Computed values

HSE06 run on Ca-Bi compound Ca2Bi (P4/nmm) finished: maximum magnitude of the atomic-sphere moment μ(Ca) = 0.22 Bohr magnetons
r2SCAN run on Ta4RuC2 (Cmcm) finished: partial DOS of Ta 5d states at EF per eV and Ta atom = 0.52, partial DOS of Ru 4d states at EF per eV and Ru atom = 0.61, partial DOS of C 2p states at EF per eV and C atom = 0.087